Simulation summary

We ran r2SCAN on a sheet of MnCrS2Br2 (on the lattice of CoCrS2Br2) and found that its net magnetic moment μ is 1.17 μB/atom.